According to r²SCAN, Nb at the Rh/TaN coincidence phase boundary, (111) plane of Rh against the Ta-terminated (0001) plane of WC-type TaN (1 solute per 1.00 nm², 16:13 surface unit cell match, twist angle 13.9°, TaN strain 1.5% and 1.5%) (remark: not checked against measurements; an idealized interface, with no sites tried inside the TaN; the host has moments that may be an artifact; the conductor would break within itself first) has a free-surface segregation energy of a substitutional solute in rhodium, segregated to the Rh fracture surface (negative if bound) of -0.31 eV. At the r²SCAN level, interfacial Ge in the Rh(111)/Ti-TiN(111) coincidence interface (Ti-terminated TiN) (1 solute per 1.00 nm², 16:13 surface unit cell match, twist angle 13.9°, TiN strain -0.4% and -0.4%) (remark: not checked against measurements; an idealized interface, with no sites tried inside the TiN; the conductor would break within itself first) shows a free-surface segregation energy of a substitutional solute in bulk rhodium, segregated to the TiN fracture surface (negative if bound) of -0.01 eV. According to r²SCAN, Ag at the Rh/β-Si3N4 coincidence phase boundary, (111) plane of Rh against (0001) plane of β-Si3N4 (1 solute per 1.56 nm², 25:3 surface unit cell match, twist angle 30°, Si3N4 strain 2% and 2%) (remark: not checked against measurements; an idealized interface, with no sites tried inside the Si3N4; the host has moments that may be an artifact; the fracture surfaces are metastable; includes a transfer of charge that parted faces wouldn't have) has a free-surface segregation energy of a substitutional solute in bulk rhodium, segregated to the Si3N4 fracture surface (negative if bound) of -0.51 eV. According to r²SCAN, Co impurity at the coincidence interface of (111)-oriented Rh and (0001)-oriented Ti (solute coverage 1 atom per 1.00 nm², 16:13 coincidence cell, 13.9° rotation, Ti strained 1.6% and 1.6%) (remark: not checked against measurements; an idealized interface, with no sites tried inside the Ti; a lower structure may exist; the conductor would break within itself first) has an E(solute on Ti fracture surface) − E(substitutional solute in bulk Rh) of 0.14 eV. At the r2SCAN+rVV10 level, Ta dopant at the coincidence-site-lattice interface between Rh(111) and two stacked graphene sheets (one solute per 0.81 nm² of interface, 13:16 surface-cell match, rotation angle 13.9°, graphene under -1.6% and -1.6% in-plane strain) (remark: not checked against measurements; an idealized interface, with no sites tried inside the graphene; the host has moments that may be an artifact) shows a free-surface segregation energy of a substitutional solute in rhodium, segregated to the Rh fracture surface (negative if bound) of -0.43 eV.